Computed values

MnP-type PtSi (010) surface, t_film = 9.0 Å
functional: DFT-PBEsol
remark: doubtful
DOS(E_F): 0.340 states/eV per atom

WMoSi4 (110) surface (space group P4/mmm), t_film = 4.5 Å
functional: DFT (LDA)
theoretical bandgap: 0.00 eV